r2SCAN+rVV10 run on SiMe3Cl adsorbed on bare Ru(10-10), coverage 1.09 per nm², intact (remark: at best metastable, as a reacted form is lower in r2SCAN+rVV10) finished: min. d(Cl–Ru), adsorbate Cl to surface Ru = 2.52 Å, largest adsorption-induced change in Si-Cl bond length = 0.048 Å, largest adsorption-induced change in C-H bond length = 0.028 Å, largest adsorption-induced change in Si-C bond length = -0.011 Å